Calculated properties

formula; symmetry; method; remark; result
orthorhombic VCaF₅; Immm, #71; PBEsol+DMFT; not the ground state; "largest persistent d-electron local moment in the paramagnet 1.960 μB; largest instantaneous d-shell moment m_inst 2.079 μB"
rhombohedral NbSe₂; R3m, #160; PBEsol+DMFT; -; "largest persistent d-electron local moment in the paramagnet 0.282 μB; largest instantaneous d-shell moment m_inst 1.716 μB; mass enhancement factor 1.159"